Computed values

| Crystal | Symmetry | Case | experiment | Method | Result |
|---|---|---|---|---|---|
| orthorhombic BeNiB | Cmcm | - | - | PBE | crystal density 5.34 g/cm3; E_hull (compound itself excluded from the hull) 141 meV atom⁻¹; cohesive energy of the solid 5.08 eV/atom; total DOS at the Fermi energy 0.22 per eV per atom |
| cubic BiTlK2 | Fm-3m | - | - | r2SCAN | crystal density 5.58 g/cm3; E_hull (compound itself excluded from the hull) 88 meV atom⁻¹; cohesive energy of the solid 1.85 eV/atom |
| orthorhombic IrCr2B2 | Cmmm | without spin polarization | - | r2SCAN | crystal density 11.15 g/cm3; cohesive energy of the solid 5.58 eV/atom; total DOS at the Fermi energy 0.75 per eV per atom |
| orthorhombic FeLi3N2 | Ibam | - | - | r2SCAN+rVV10 | crystal density 3.19 g/cm3; E_hull (compound itself excluded from the hull) -87 meV atom⁻¹; cohesive energy of the solid 3.82 eV/atom |
| ScW2Rh | P4mm | - | - | r2SCAN | crystal density 13.05 g/cm3; E_hull (compound itself excluded from the hull) 422 meV atom⁻¹; cohesive energy of the solid 6.47 eV/atom; total DOS at the Fermi energy 0.31 per eV per atom |
| triclinic Cr7Fe3O16 | P1 | - | - | r2SCAN+U | crystal density 5.07 g/cm3; E_hull (compound itself excluded from the hull) 27 meV atom⁻¹ |
| Ga2SbAs | Pmc21 | - | - | r2SCAN+rVV10 | crystal density 5.50 g/cm3; E_hull (compound itself excluded from the hull) 36 meV atom⁻¹; cohesive energy of the solid 3.27 eV/atom |
| PtBr2 | C2/c | - | PtBr2 (phase not stated): density = 6.65 g/cm³ (298 K), cohesive energy = 2.96 eV per atom (heats of formation) | r2SCAN+rVV10 | crystal density 7.24 g/cm3; cohesive energy of the solid 3.26 eV/atom |
| tetragonal ULa3Ge8 | P-4m2 | - | - | PBE | crystal density 7.25 g/cm3; E_hull (compound itself excluded from the hull) 113 meV atom⁻¹; cohesive energy of the solid 4.58 eV/atom; total DOS at the Fermi energy 0.78 per eV per atom |
| orthorhombic Cu3SiS4 | Pmn2_1 | - | - | PBE | crystal density 4.03 g/cm3; cohesive energy of the solid 3.85 eV/atom; total DOS at the Fermi energy 0.67 per eV per atom |
| orthorhombic SnMnAgS4 | Imma | - | - | r2SCAN | crystal density 4.63 g/cm3; E_hull (compound itself excluded from the hull) -2 meV atom⁻¹; cohesive energy of the solid 3.61 eV/atom |
| ClO2F | P1 | - | - | r2SCAN+rVV10 | crystal density 2.23 g/cm3; E_hull (compound itself excluded from the hull) 12 meV atom⁻¹; cohesive energy of the solid 2.27 eV/atom |